{"compound": "triclinic Ga₂AlIn₅N₈", "space_group": "P1", "method": "PBEsol", "E_mix (ref. GaAl₃N₄ and GaIn₃N₄, both Pmn21) [meV/atom]": 13.05}
{"compound": "monoclinic GaAlIn₂N₄", "space_group": "Pc", "method": "BEEF-vdW", "E_mix (ref. GaAl₃N₄ and GaIn₃N₄, both Pmn21) [meV/atom]": 8.232}